DFT results

- YFeB (P4/nmm), neutral B vacancy, 24-atom cell: GGA-PBEsol DOS within ~0.4 eV of EF 0.968 states/eV per atom, spin polarization near EF -15.37 %, net spin magnetisation per cell 6.82 Bohr magnetons, largest local magnetic moment (spin contribution) 1.427 Bohr magnetons
- TiPt3S3Se5 (Cm, monoclinic), Bi atom occupying a Se lattice site (BiSe) (site 5 of 5), 1 in every 10 substituted: rVV10 (remark: doubtful: it relaxed to a cell whose proportions differ from the given one's by over 8%) DOS within ~0.4 eV of EF 0.335 states/eV per atom
- Fe5Si2Ge (I4/mmm, tetragonal): GGA-PBEsol DOS within ~0.4 eV of EF 0.665 states/eV per atom, spin polarization near EF 25.38 %, largest local magnetic moment (spin contribution) 2.446 Bohr magnetons, magnetocrystalline anisotropy energy E_MCA (positive favors an easy axis) -0.001 meV/atom, volumetric magnetocrystalline anisotropy Kmc (positive for easy axis, negative for easy plane) -0.015 MJ/m³, μ_orb of the most magnetic element 0.001 Bohr magnetons
- Rh6Ni5 intermetallic (P-1, triclinic): GGA-PBEsol DOS within ~0.4 eV of EF 1.676 states/eV per atom, spin polarization near EF -4.92 %, largest local magnetic moment (spin contribution) 0.342 Bohr magnetons
- La5P4S (C2/m): LDA DOS within ~0.4 eV of EF 0.218 states/eV per atom
- PdNi7Ge4 (palladium nickel germanide) (Pm, monoclinic): r²SCAN DOS within ~0.4 eV of EF 0.435 states/eV per atom
- Pt7Cu intermetallic (Fm-3m, cubic), Sn atom occupying a Cu lattice site (SnCu), doped with 25% tin: WC (remark: doubtful) DOS within ~0.4 eV of EF 1.095 states/eV per atom
- lanthanum aluminum germanide (LaAlGe) (P63/mmc, hexagonal): GGA-PBEsol (remark: doubtful) DOS within ~0.4 eV of EF 0.348 states/eV per atom